At the DD-PBE0 on HSE06 geometries level, La replacing Hf neighboring Ga replacing Hf in HfZrO4 (hafnium zirconium oxide) [Pc, #7] (polar orthorhombic phase, Hf and Zr in alternate (001) planes, charge -1, spin 1/2, about C1 symmetry, nucleus: La with 8 O at 2.31 to 2.93 Å, part of the defect, 4.48 Å from the atom with the most spin) (remark: this charge is never the stable one; the isotropic part lacks core polarization) shows a ¹³⁹La isotropic hyperfine coupling constant of 81.2 MHz and a lanthanum-139 axial hyperfine parameter b (with A∥ = a + 2b) of 24.0 MHz.
According to r2SCAN on HSE06 geometries, Hf on La's site next to a vacancy of La in hexagonal La2O3 [P-3m1] (charge -3, spin 1/2, about C1 symmetry, nucleus: La with 7 O at 2.38 to 2.82 Å, with the most spin) (remark: not fully relaxed; probably depends on the cell's size; the isotropic part lacks core polarization) has a ¹³⁹La isotropic hyperfine coupling constant of 15.5 MHz and a lanthanum-139 axial hyperfine parameter b (with A∥ = a + 2b) of 6.93 MHz.